a collision-limit estimate on PBE0-D3(BJ) gives the gas-phase reaction ZnH(NEtMe) → ZnH + NEtMe (remark: not checked against measurements) an upper-limit estimate of log10(k∞ / s⁻¹) at T = 200 °C of -12.5, an upper-limit estimate of log10(k∞ / s⁻¹) at T = 300 °C of -7.2 and an upper-limit estimate of log10(k∞ / s⁻¹) at T = 400 °C of -3.5.
ωB97M-V//r2SCAN+rVV10 predicts that the reaction O-H* + MoO2Cl2 → O-MoO2Cl* + HCl at a full inhibitor layer of butyltrihydroxysilane (bound by Si(nBu)(OH)3 + OH* → SiC4H11O3* + H2O; 3.6 per nm²) on a-Al₂O₃ (7.2 OH/nm²) (1.11 nm² periodic slab model) (remark: not checked against measurements; from a constrained structure, not a true saddle; one patch of a glass that a learned potential made; the slab has a lower form) has an ETS − E(separated reactants) of 0.32 eV and a reaction barrier from the adsorbed state of 1.25 eV.
RPBE//rev-vdW-DF2 gives the elementary step MoO₂Cl₂* + Zn* → MoO₂Cl* + ZnCl* on Mo(110) (remark: this method puts whole depositions too far uphill) a reaction energy at infinite separation of the adsorbed species of 0.04 eV.
HSE06 on r2SCAN geometries predicts that an O atom (bonded to 2 In, 1 Ga and 1 Zn; 2.69 Å from the defect) at interstitial H (charge -1; as H on metal; nearest metals Zn at 1.6 Å, Ga at 1.9 Å, Zn at 2.3 Å, Ga at 2.8 Å and Ga at 3.0 Å) in amorphous In-Ga-Zn-O (In:Ga:Zn = 2:3:1) (remark: such values missed their lab check; a learned potential made the glass; usually not the lowest form at this charge) has a C_Q (e²qQ/h) of ¹⁷O of 2.95 MHz.